{"formula": "Na3CuI4", "sg": "R-3m", "case": "at 1 GPa", "xc": "HSEsol", "calculated band gap [eV]": 3.35}
{"formula": "PdSn4", "sg": "Ccce", "case": "uniaxial [001] strain of -1.5%, laterally clamped", "xc": "r²SCAN", "calculated band gap [eV]": 0.00}
{"formula": "BaPbZr2O6", "sg": "P4/mmm", "xc": "HSE06@PBE", "calculated band gap [eV]": 4.76}
{"formula": "LiY3Pd2Zn2", "sg": "R-3m", "case": "with the lattice vectors of LiY3Pd2Cd2", "xc": "PBE", "calculated band gap [eV]": 0.00}
{"formula": "V4CN3", "sg": "Cmmm", "case": "with the lattice vectors of Nb4CN3", "xc": "LAK", "calculated band gap [eV]": 0.00}
{"formula": "Mg2PdZn", "sg": "P4/mmm", "xc": "LDA", "calculated band gap [eV]": 0.00}
{"formula": "Mn2CuCoGe2", "sg": "P-6m2", "case": "uniaxial [1-100] strain of +1.6%", "xc": "PBE", "calculated band gap [eV]": 0.00}
{"formula": "In6P5As", "sg": "C222", "xc": "HSE06@PBE", "calculated band gap [eV]": 1.04}